SnSi2 (space group P3m1), neutral Sn-on-Si antisite (next to 1 Si and 3 Sn), 24-atom cell, Si-rich by DFT-PBE (remark: doubtful) → E_form -0.03 eV